Calculated properties

Crystal; Space group; System; Method; Remark; Result
bare (110)-oriented molybdenum surface; -; "surface Mo atom (bonded to H and 10 Mo, and to Si of the adsorbate; level with the adsorbate-free surface's top heavy atom; one of 2 alike) beside intact adsorbed SiH3(NEt2), coverage 0.89 per nm²"; r2SCAN ΔSCF on r2SCAN+rVV10 geometries; "its lab check passed, but had no case like this; at best metastable, as a reacted form is lower"; "core-level Mo 3d5/2 binding energy (from the Fermi level, calibrated to one measured line) 227.64 eV; core-level Mo 3d5/2 binding-energy shift (relative to the substrate's own line) -0.26 eV; initial-state part of the Mo 3d5/2 shift (relative to the substrate's own line) -0.21 eV; final-state (screening) part of the Mo 3d5/2 shift (relative to the substrate's own line) -0.05 eV"
substitutional lithium on an ruthenium site in a-Ru46W28N26; -; mean over sites; r2SCAN meta-GGA; "not checked against measurements; a learned potential made the glass; only 2 sites gave a value"; substitution energy (against bulk Li and bulk Ru) -0.16 eV
single platinum adatom at the B-type step edge, with its triangular microfacet, on iridium (111); -; -; RPBE; -; energy at the step's foot relative to the terrace -0.716 eV
rhombohedral YOF; #166; As at the O position (AsO), with the pure elements as reservoirs; HSE06 hybrid DFT; "an unsure finite-size correction; not checked against measurements"; formation energy with Fermi level at valence band top (charge +7) -7.87 eV
cation-codoped polar orthorhombic ZrO2 containing Zn (6.25% of cation sites) and W (6.25% of cation sites); -; stress-free, one quasi-random Zr28Zn2W2O64 cell; HSE06 hybrid DFT; not checked against measurements; "Hill bulk modulus 160 GPa; Hill shear modulus 86 GPa"
Ti2AlN; P63/mmc; La migration by the vacancy mechanism, on Al's site, paired with a vacancy of Al; r2SCAN meta-GGA; "not checked against measurements; activation energies built on it missed their lab check"; "migration barrier (within the (001) plane) 1.30 eV; top of the highest hop in which the guest moves (above the lowest guest-vacancy pair) 1.30 eV"
gas-phase reaction Hf(CH3O)(MeCp)2(CH3) + Si(NH2)4 → Hf(CH3O)(MeCp)(CH3)(NH2) + Si(NH2)3(cyclo[C(CH3)CHCHCHCH]); -; "second reactant: a molecular model of an amino group; surface modeled: silicon nitride"; ωB97M-V//ωB97X-D3(BJ); not checked against measurements; "reaction enthalpy at 298 K 138.1 kJ/mol; Gibbs energy of reaction at 100 °C and 1 bar 115.9 kJ/mol; Gibbs energy of reaction at 200 °C and 1 bar 110.5 kJ/mol; Gibbs energy of reaction at 300 °C and 1 bar 105.1 kJ/mol; Gibbs energy of reaction at 400 °C and 1 bar 99.8 kJ/mol"
Ta(NtBu)(NEt2)3 adsorbed on hydroxylated β-Ga2O3(010), with 5.8 terminal OH and 5.8 bridging OH per nm²; -; coverage 0.49 per nm², intact; r2SCAN+rVV10; "not checked against measurements; at best metastable, as a reacted form is lower in r2SCAN+rVV10"; adsorption energy (negative if bound) -1.45 eV
pristine (110) face of NiAl; -; ordered monolayer of the alcohol C18H38O (R-OH → RO* + ½ H2, R = octadecyl); rev-vdW-DF2; this kind of calculation missed its lab check; packing density with the lowest energy per molecule (out of 3.46 and 4.33) 4.33 molecules/nm²
a single Sb adatom at an A step (with a square microfacet) of Au(111); -; -; transition-state theory on RPBE with r2SCAN+rVV10's prefactor; the same calculation in r2SCAN+rVV10 missed its lab check on barriers; "rate per path of hopping on the terrace (25 °C) 2.1e+10 s⁻¹; rate per path of hopping on the terrace (100 °C) 5.5e+10 s⁻¹"
non-crystalline Ga-Zn oxide of metal composition Ga:Zn = 5:1; -; "O atom (bonded to 1 Ga and 2 Zn; 2.28 Å from the defect) at interstitial H (charge -1; as a hydroxyl; nearest metals Ga at 2.4 Å, Ga at 2.5 Å, Ga at 2.5 Å, Ga at 2.7 Å and Ga at 2.9 Å)"; r2SCAN meta-GGA; "such values missed their lab check; a learned potential made the glass; metals trap two of the electrons; includes a lasting rearrangement of the glass"; "quadrupole coupling C_Q of ¹⁷O 4.10 MHz; field-gradient asymmetry η 0.73"
4-layer stack of BN in Ab Bc Cb Ba stacking; -; sites lettered from the bottom, anions in capitals; rev-vdW-DF2; "not checked against measurements; this method probably binds layers somewhat too strongly"; interlayer binding energy (per interface) 21.08 meV/Å²
monoclinic ZrO2; -; Cl at the O position neighboring Nb at the Zr position (ClO–NbZr), charge -1, spin 1/2, on the O site with 3 Zr at a mean 2.09 Å, about C1 symmetry, nucleus: O with 3 Zr at 2.12 to 2.18 Å and 1 Nb at 2.20 Å, 2.2 Å from the atom with the most spin; HSE06 hybrid DFT; -; "principal ¹⁷O hyperfine value (smallest in size) 2.50 MHz; principal ¹⁷O hyperfine value (middle in size) 5.10 MHz; principal ¹⁷O hyperfine value (largest in size) -10.6 MHz; core-polarization part of the isotropic ¹⁷O hyperfine coupling 2.83 MHz"
amorphous In-Ga-Zn oxide (In:Ga:Zn = 4:1:1); -; "O atom (bonded to 3 In and 1 Ga; 3.56 Å from the defect) at interstitial H (charge +1; as a hydroxyl; nearest metals In at 2.5 Å, In at 2.5 Å, In at 2.8 Å, In at 3.0 Å and In at 3.3 Å)"; HSE06 on r2SCAN geometries; "such values missed their lab check; a learned potential made the glass"; quadrupole coupling C_Q of ¹⁷O -2.93 MHz
alpha-quartz GeO2; P3121; interstitial K, in the lowest form on its migration path; r2SCAN meta-GGA; not checked against measurements; "relaxation volume (charge +1, Fermi level at the valence band top) 32.4 Å³; relaxation volume (charge +1, Fermi level at the conduction band bottom) 39.1 Å³"
cyclo[CH(SiCl)CHCHCHCH]* dissociating to (Cp)* + SiCl* on the scandium/silicon-terminated ScSi(010) surface (axes c < a < b); -; -; optB88-vdW//rev-vdW-DF2; "not checked against measurements; a bond is so stretched that an adsorbate may be little more than its pieces"; reaction energy (each species adsorbed separately) -2.17 eV
amorphous mixed oxide of indium, gallium and zinc in the atomic proportions 5:1:6; -; "H atom (neighbours In at 1.82 Å (which has 4 O), Zn at 2.17 Å (4 O), In at 2.42 Å (5 O); nearest O at 2.40 and 2.55 Å) at an O vacancy with one H 2.4 Å away (charge -1; as H on metal; the missing O was bonded to 1 In and 2 Zn; the metals nearest to the vacant site are Zn at 1.5 Å, Zn at 1.6 Å, In at 2.4 Å, Zn at 2.8 Å and Zn at 2.9 Å)"; LAK on r2SCAN geometries; "such values missed their lab check, which had only other elements; a learned potential made the glass; it may ionize in a larger cell; metals trap two of the electrons, and in HSE06 such forms are almost never as stable as charge +1"; "quadrupole coupling C_Q of ²H 0.041 MHz; field-gradient asymmetry η 0.05"
Pd4/Pt(111); -; lowest form found, unreacted with the surface; r2SCAN+rVV10; "this method missed its lab check; the program warned about an electronic state; this method wrongly makes the bulk metal magnetic"; energy per atom relative to the bulk metal 0.47 eV
diffusion of the interstitial Cu along the Σ9 (221)[1-10] symmetric tilt grain boundary in rock-salt TiN; -; -; r2SCAN meta-GGA; not checked against measurements; migration barrier (along [1-10]) 1.39 eV
excess Sn atom in non-crystalline Ni50Ta50; -; relaxed from the largest voids, mean over sites; RPBE on r2SCAN geometries; "not checked against measurements; a learned potential made the glass; some hops end in hardly any well"; solution energy at the easiest hop's saddle (against bulk Sn) 2.38 eV
perovskite BaTiO3:Sr,Zr (1 Sr_Ba + 1 Zr_Ti per 8 f.u.); -; one quasi-random cell, stress-free, space group R3m, pseudocubic axes a ≤ b ≤ c; r2SCAN+rVV10; "this method missed its lab check; the cell is polar, so this may be a frozen ferroelectric's response"; "soft-mode frequency along a 238 cm-1; soft-mode frequency along b 238 cm-1; soft-mode frequency along c 238 cm-1; soft-mode share of the ionic permittivity along a 0.36; soft-mode share of the ionic permittivity along b 0.36; soft-mode share of the ionic permittivity along c 0.36"
V_Ga near the interface of pseudomorphic Al0.25Ga0.75N on GaN(0001); -; 3.5 Å into the Al0.25Ga0.75N from interface 2, the N face, (000-1), of GaN against Al0.25Ga0.75N, at a site bonded to 4 N, Fermi level at the VBM of GaN, against α-Ga; HSE06 hybrid DFT; "one site in one model; a broken-symmetry spin state; a hybrid's energy for a metal is a doubtful reference; not checked against measurements"; formation energy (charge +1) 7.23 eV
oxidation of the Si-Si bond in the Si(OH)3-Si(SiH3)(GeH3)2 cluster (a model for SiGe) by the HO2⁻ anion in aqueous medium; -; 3 further explicit waters, etchant at 1 mol/L, multistep oxidation; ωB97M-V/C-PCM//B3LYP-D4; this method missed its lab check; "Gibbs energy of the reactant complex relative to the separated reactants (25 °C) -18.7 kJ/mol; Gibbs energy of the first transition state relative to the separated reactants (Si-O forms and H transfer, 25 °C) 15.0 kJ/mol; Gibbs energy of the intermediate relative to the separated reactants (adduct, 25 °C) -9.6 kJ/mol; Gibbs energy of the second transition state relative to the separated reactants (Si-O forms, Si-Si breaks, O-O breaks and H transfer, 25 °C) 12.6 kJ/mol; Gibbs energy of the product complex relative to the separated reactants (25 °C) -533.6 kJ/mol"
Si; -; substitutional Se atom (SeSi), neutral; HSE06 (partly with r2SCAN force constants) + T-matrix and Boltzmann transport; "the same calculation in r2SCAN missed its lab check; rough, as its electronic state depends on the k-points; the force constants are rough"; "lattice thermal conductivity at 300 K (1e17 defects/cm³) 173 W/(m K); lattice thermal conductivity at 300 K (1e18 defects/cm³) 167 W/(m K); lattice thermal conductivity at 300 K (1e19 defects/cm³) 134 W/(m K); lattice thermal conductivity at 300 K (1e20 defects/cm³) 69.9 W/(m K)"
bare, unpassivated (101) surface of the anatase polymorph of TiO2; -; "I atom (bonded to Hf, and to Ti of the surface; one of 3 alike) of intact adsorbed HfI4, coverage 0.86 per nm²"; r2SCAN ΔSCF on r2SCAN+rVV10 geometries; not checked against measurements; "core-level I 3d5/2 binding-energy shift (relative to I bonded to Hf in gaseous HfI4) -1.90 eV; initial-state part of the I 3d5/2 shift (relative to I bonded to Hf in gaseous HfI4) -0.53 eV; final-state (screening) part of the I 3d5/2 shift (relative to I bonded to Hf in gaseous HfI4) -1.37 eV"
hexagonal La2O3; #164; Zr at the La position (ZrLa), charge 0, spin 1/2, about Cs symmetry; DD-PBE0 on HSE06 geometries; this charge is never the stable one; "net spin on all the La atoms 0.26 electrons; net spin on all the O atoms 0.42 electrons; net spin on all the Zr atoms 0.31 electrons"
Ge(100)-(2×1), with one OH and one H on each dimer, and every OH on the same side of the row; -; "C atom (in C2H6In; bonded to 3 H and In; one of 2 alike) of reacted InMe3 (split into C2H6In (on O) and CH3 (on Ge)), coverage 0.78 per nm²"; r2SCAN+rVV10; other products may be lower; "bond length C-H 1.09 Å; bond length C-In 2.14 Å; height above the adsorbate-free surface's top heavy atom 1.5 Å"
excess Mo atom in non-crystalline Y2O3; -; charge +2, mean over cells' lowest sites; r2SCAN meta-GGA; "a learned potential made the glass; an electronic state is unsure"; "Bader charge of Mo 1.32 e; net spin moment 2 μB"
interstitial oxygen in amorphous indium gallium zinc oxide (In:Ga:Zn = 2:1:2); -; mean over sites; r2SCAN meta-GGA; "a learned potential made the glass; not checked against measurements; it may sooner change its charge at most sites; a lower hop is often missed"; lowest single-hop barrier (charge 0, the O-O bond passes to another pair of O) 1.05 eV
RuSi; Pm-3m; randomly placed F atoms on Ru sites, 6.1 per 100 lattice sites, or 12% of the Ru sites; LDA on PBEsol geometries; many defects may have changed form on relaxing; density of states at the Fermi level 0.24 states/(eV atom)
Co; #194; under a constant hydrostatic tension of 2 GPa, in shear on (0001) along [1-100], other stresses relaxed, stress and strain counted from the hydrostatic state; GGA-PBEsol; -; "shortest Co-Co distance (among the unstrained crystal's neighbours, at the highest stress) 2.38 Å; longest Co-Co distance (among the unstrained crystal's neighbours, at the highest stress) 2.63 Å"
4H-SiC; #186; Mg at the Si position neighboring vanadium at the Si position, 4H polytype, charge -2, spin 1/2, on the quasi-cubic site of Si and the quasi-cubic site of Si, about C1 symmetry, nucleus: C with 2 Si at 1.81 to 1.82 Å, 1 V at 1.85 Å and 1 Mg at 2.11 Å, 1.85 Å from the atom with the most spin; PBEsol on HSE06 geometries; -; "isotropic ¹³C hyperfine coupling a -19.1 MHz; axial ¹³C hyperfine coupling b (A∥ = a + 2b) -3.67 MHz; net spin on the atom (in its Voronoi cell) -0.031 electrons"